Computed values

[r2SCAN+rVV10 with HSE06 band edges] Fm3̄m ceria(111)/R3̄m bismuth telluride (0001) junction: Ev(CeO₂) - Ev(Bi₂Te₃) = -1.90 eV, Ec(CeO₂) - Ec(Bi₂Te₃) = 1.32 eV
[r²SCAN] Gd₃Si₅ contact to germanium(111): interface energy E_int = -0.419 J/m2
[r2SCAN+rVV10 with HSE06 band edges] P4/nmm barium hydride iodide (001) contacted by P6̄m2 molybdenum phosphide (101̄0) (remark: this method failed a lab check: a barrier's change between two metals on one substrate): n-SBH = 2.53 eV, p-SBH = 0.966 eV
[r²SCAN] Os on ZnSe(001): interface energy E_int = 2.36 J/m2